DFT results

We ran transition-state theory on HSE06-D3(BJ)//r2SCAN+rVV10 on the reaction CH3* + H* → CH4(g) (recombinative desorption) at two bonded surface atoms (Ga-CH3 and N-H) on otherwise unpassivated Al0.5Ga0.5N(10-10) surface (cell cross-section 1.27 nm² parallel to the surface) (remark: r2SCAN+rVV10 missed its lab check on barriers; one random arrangement of the alloy) and found that its log10 k (k in s⁻¹) at 700 °C is 1.2, its log10 k (k in s⁻¹) at 900 °C is 3.2 and its log10 k (k in s⁻¹) at 1100 °C is 4.7.
We ran transition-state theory on ωB97M-V//r2SCAN+rVV10 on the etch step (*Si)2(*SiH)GeF + HF(g) → (*Si)2GeF2 + *SiH2 (HF breaking the Ge-Si dimer bond) on Si0.5Ge0.5(100)-(2×1), with one H on each dimer atom (initial bond lengths at one Ge site: Ge–F 1.76 Å, Ge–Si 2.40, 2.41, 2.45 Å, cell area 1.22 nm²) (remark: r2SCAN+rVV10 missed its lab check on barriers; one random arrangement of the alloy) and found that its log10 of the first-order rate constant in s⁻¹ for reaction of the adsorbed reactant at 25 °C is -16.7, its log10 of the first-order rate constant in s⁻¹ for reaction of the adsorbed reactant at 250 °C is -4.1 and its log10 of the first-order rate constant in s⁻¹ for reaction of the adsorbed reactant at 600 °C is 2.7.
We ran transition-state theory on RPBE//r2SCAN+rVV10 on the reaction O-H* + AlMe3 → O-AlMe2* + CH4 (first ligand exchange) on hydroxylated wurtzite ZnO(10-10) with 3.0 terminal OH, 3.0 bridging OH and 3.0 H2O per nm² (cell cross-section 1.34 nm² parallel to the surface) (remark: r2SCAN+rVV10 missed its lab check on barriers) and found that its log₁₀ of the first-order rate constant for reaction from the adsorbed state, in s⁻¹, at 100 °C is 9.3, its log₁₀ of the first-order rate constant for reaction from the adsorbed state, in s⁻¹, at 200 °C is 10.1, its log₁₀ of the first-order rate constant for reaction from the adsorbed state, in s⁻¹, at 300 °C is 10.7 and its log₁₀ of the first-order rate constant for reaction from the adsorbed state, in s⁻¹, at 400 °C is 11.1.
When the reaction N-H* + BEt3 → N-BEt2* + C2H6 (first ligand exchange) on β-Si3N4(0001) with 6.0 NH2 and 6.0 NH per nm² (1.50 nm² cell) is calculated with transition-state theory on HSE06-D3(BJ)//r2SCAN+rVV10 (remark: r2SCAN+rVV10 missed its lab check on barriers), the log10 of the first-order rate constant in s⁻¹ for barrier crossing from the adsorbed state at 100 °C is -6.5, the log10 of the first-order rate constant in s⁻¹ for barrier crossing from the adsorbed state at 200 °C is -2.3, the log10 of the first-order rate constant in s⁻¹ for barrier crossing from the adsorbed state at 300 °C is 0.4 and the log10 of the first-order rate constant in s⁻¹ for barrier crossing from the adsorbed state at 400 °C is 2.4.
When the etch step (*O)3Si(CH3) + HF(g) + H2O(g) → (*O)3SiF + CH4(g) + H2O(g) (HF replacing CH3, with H2O as the proton's relay) on α-cristobalite SiO2(101) with 4.9 Si-CH3 per nm² (1.63 nm² cell) is calculated with transition-state theory on rev-vdW-DF2//r2SCAN+rVV10 (remark: r2SCAN+rVV10 missed its lab check on barriers), the base-10 logarithm of the first-order rate constant in s⁻¹ for reaction of the adsorbed reactant at 25 °C is -21.2, the base-10 logarithm of the first-order rate constant in s⁻¹ for reaction of the adsorbed reactant at 250 °C is -7.4 and the base-10 logarithm of the first-order rate constant in s⁻¹ for reaction of the adsorbed reactant at 600 °C is -0.1.
When the reaction H* + H* → H2(g) (recombinative desorption) at two top atoms that face each other across a trough (In-H and Sb-H) on otherwise unpassivated InSb(110) surface (cell cross-section 1.80 nm² parallel to the surface) is calculated with transition-state theory on r2SCAN+rVV10 (remark: this method missed its lab check on barriers), the log10 k (k in s⁻¹) at 300 °C is 8.1, the log10 k (k in s⁻¹) at 400 °C is 8.8 and the log10 k (k in s⁻¹) at 500 °C is 9.3.
When the reaction Al(CH3)2* → AlCH3* + CH3* (decomposition of an adsorbed fragment; the group's CH3 moves to a surface Al atom that is three or more bonds from its site, and its Al atom bonds to a surface N atom that is two bonds from its site) at two bonded surface atoms (Al-H and N-Al(CH3)2) on otherwise uncovered AlN(10-10) (calculated in a cell of 1.23 square nanometers) is calculated with transition-state theory on RPBE//r2SCAN+rVV10 (remark: r2SCAN+rVV10 missed its lab check on barriers), the log₁₀ k at 1100 °C (barrier crossing, k in s⁻¹) is 11.6, the log₁₀ k at 1350 °C (barrier crossing, k in s⁻¹) is 11.7 and the log₁₀ k at 1600 °C (barrier crossing, k in s⁻¹) is 11.8.
We ran transition-state theory on rev-vdW-DF2//r2SCAN+rVV10 on the reaction O-SnMe(NMe2)2* + H2O → O-SnMe(NMe2)(OH)* + HNMe2 (co-reactant's ligand exchange; following O-H* + SnMe(NMe2)3 → O-SnMe(NMe2)2* + HNMe2; the grafted Sn is bonded to one O of the surface) on hydroxylated bixbyite In2O3(111), with 3.4 bridging OH per nm² (1.78 nm² cell) (remark: r2SCAN+rVV10 missed its lab check on barriers; the barrier may be largely the molecule's release from another site) and found that its log₁₀ of the first-order rate constant for reaction from the adsorbed state, in s⁻¹, at 300 °C is 9.2 and its log₁₀ of the first-order rate constant for reaction from the adsorbed state, in s⁻¹, at 400 °C is 9.7.
We ran transition-state theory on RPBE//r2SCAN+rVV10 on the reaction O-H* + O-Ti(OH)3* → (O)2Ti(OH)2* + H2O (condensation; following O-H* + TiCl4 → O-TiCl3* + HCl and then O-TiCl3* + H2O → O-TiCl2(OH)* + HCl and then O-TiCl2(OH)* + H2O → O-TiCl(OH)2* + HCl and then O-TiCl(OH)2* + H2O → O-Ti(OH)3* + HCl; the grafted Ti is bonded to one O and two OH of the surface) on hydroxylated α-Al2O3 (0001) with a bridging OH density of 15.3 nm⁻² (calculated in a cell of 1.37 square nanometers) (remark: not checked against measurements) and found that its log₁₀ k at 100 °C (barrier crossing, k in s⁻¹) is 5.7, its log₁₀ k at 200 °C (barrier crossing, k in s⁻¹) is 7.2, its log₁₀ k at 300 °C (barrier crossing, k in s⁻¹) is 8.2 and its log₁₀ k at 400 °C (barrier crossing, k in s⁻¹) is 8.9.
We ran transition-state theory on rev-vdW-DF2//r2SCAN+rVV10 on the reaction O-H* + SiH3(NiPr2) → O-SiH3* + HNiPr2 (first ligand exchange) on Si(111), with one OH on each top Si atom (1.15 nm² cell) (remark: r2SCAN+rVV10 missed its lab check on barriers) and found that its log10 of the first-order rate constant in s⁻¹ for barrier crossing from the adsorbed state at 100 °C is 7.6, its log10 of the first-order rate constant in s⁻¹ for barrier crossing from the adsorbed state at 200 °C is 8.5, its log10 of the first-order rate constant in s⁻¹ for barrier crossing from the adsorbed state at 300 °C is 9.1 and its log10 of the first-order rate constant in s⁻¹ for barrier crossing from the adsorbed state at 400 °C is 9.5.
When the reaction CH2CH(CH3)2* → H* + CH2C(CH3)2(g) (β-hydride elimination; the group's β H atom goes to the Ge atom that bore the alkyl) at the two atoms of one dimer (Ge-CH2CH(CH3)2 and Ge-H) on otherwise H-terminated Ge(001)-(2×1) (cell cross-section 2.56 nm² parallel to the surface) is calculated with transition-state theory on r2SCAN+rVV10 (remark: not checked against measurements), the log10 k (k in s⁻¹) at 300 °C is -10.7, the log10 k (k in s⁻¹) at 400 °C is -7.0 and the log10 k (k in s⁻¹) at 500 °C is -4.3.
We ran transition-state theory on rev-vdW-DF2//r2SCAN+rVV10 on the reaction TiCl4 → TiCl3* + Cl* (dissociative adsorption) on clean monoclinic ZrO2 (-111) surface (calculated in a cell of 1.33 square nanometers) (remark: r2SCAN+rVV10 missed its lab check on barriers) and found that its log10 of the first-order rate constant in s⁻¹ for barrier crossing from the adsorbed state at 100 °C is 7.5, its log10 of the first-order rate constant in s⁻¹ for barrier crossing from the adsorbed state at 200 °C is 8.5, its log10 of the first-order rate constant in s⁻¹ for barrier crossing from the adsorbed state at 300 °C is 9.2 and its log10 of the first-order rate constant in s⁻¹ for barrier crossing from the adsorbed state at 400 °C is 9.6.